At the r²SCAN+rVV10 level, CdP2H6Br2 (space group C2/m) shows a formation energy ΔEcp relative to the most competing phases of -22 meV per atom.